Computed values

Au on Si's site in 4H-SiC [P63mc] (4H polytype, hexagonal (h) Si site, charge -1, 2 unpaired electrons, no free-carrier scattering, averaged over directions) was studied in PBEsol (partly with r2SCAN force constants) + T-matrix and Boltzmann transport (remark: the same calculation in r2SCAN missed its lab check on dopants that give free carriers; the defect's scattering is probably a little low; leaves out scattering by the defect's spin or reorientation; from a small supercell, whose images affect the defect strongly; rough, as its distortion may be an artifact of one k-point; the force constants are rough; sensitive to a small gap between the defect's levels), where its defect concentration n$_{d}$ that lowers κ$_{L}$ by 10% at 300 K equals 9.1e+17 cm^-3 and its defect concentration n$_{d}$ that lowers κ$_{L}$ by 50% at 300 K equals 1.8e+19 cm^-3.